Computed values

When a N interstitial defect (N_i) in monoclinic hafnium(IV) oxide (charge state -1, at the O site coordinated by 3 Hf at 2.04–2.14 Å) is calculated with r2SCAN (remark: such values missed their lab check), the initial-state shift in O 1s core-electron binding energy (ΔCEBE) from its perfect-crystal value, for a single atom 3.1 Å from the defect center is -0.20 eV, the initial-state shift in O 1s core-electron binding energy (ΔCEBE) from its perfect-crystal value, for a single atom 3.2 Å from the defect center is -0.12 eV, the initial-state shift in O 1s core-electron binding energy (ΔCEBE) from its perfect-crystal value, for a single atom 3.3 Å from the defect center is -0.20 eV, the initial-state shift in O 1s core-electron binding energy (ΔCEBE) from its perfect-crystal value, for a single atom 3.5 Å from the defect center is -0.38 eV, the initial-state shift in O 1s core-electron binding energy (ΔCEBE) from its perfect-crystal value, for a single atom 3.6 Å from the defect center is -0.30 eV and the initial-state shift in O 1s core-electron binding energy (ΔCEBE) from its perfect-crystal value, for a single atom 4.3 Å from the defect center is -0.32 eV.
When Zr on Si's site next to a vacancy of O in α-quartz SiO2 (P3221) (charge 0) is calculated with r2SCAN (remark: such values missed their lab check), the O 1s BE(defective) − BE(pristine), initial state only, single atom, higher-valued of 2 kinds of site at 3.3 Å from the defect centre is 0.32 eV, the initial-state shift in O 1s core-electron binding energy (ΔCEBE) from its perfect-crystal value, for a single atom 3.4 Å from the defect center is 0.25 eV, the initial-state shift in O 1s core-electron binding energy (ΔCEBE) from its perfect-crystal value, for a single atom 3.5 Å from the defect center is -0.03 eV, the initial-state shift in O 1s core-electron binding energy (ΔCEBE) from its perfect-crystal value, for a single atom 3.6 Å from the defect center is 0.12 eV and the initial-state shift in O 1s core-electron binding energy (ΔCEBE) from its perfect-crystal value, for a single atom 3.9 Å from the defect center is 0.01 eV.
When Bi substituting for Al in corundum (Al$_{2}$O$_{3}$) (charge state -2) is calculated with r2SCAN (remark: such values missed their lab check), the O 1s core-electron binding energy shift ΔCEBE referenced to defect-free bulk (initial-state model, mean of 3 atoms at a distance of 2.2 Å from the defect centre) is -1.09 eV, the O 1s core-electron binding energy shift ΔCEBE referenced to defect-free bulk (initial-state model, mean of 3 atoms at a distance of 2.8 Å from the defect centre) is -1.73 eV, the O 1s core-electron binding energy shift ΔCEBE referenced to defect-free bulk (initial-state model, mean of 3 atoms at a distance of 3.0 Å from the defect centre) is -0.76 eV and the initial-state shift in O 1s core-electron binding energy (ΔCEBE) from its perfect-crystal value, for a single atom 4.2 Å from the defect center is -0.98 eV.